r2SCAN+D4 gives Cs5H3F2 in C2/m (+2.4% biaxial strain in the (001) plane) an elastic strain energy of 2.950 meV per atom and a ⟨σ$_{∥}$⟩ (tension positive) of 0.651 GPa.
DFT (PBEsol) predicts that SrRuIrAs$_{2}$ in I$\bar{4}$m2 has a formation enthalpy of -0.66 eV atom⁻¹.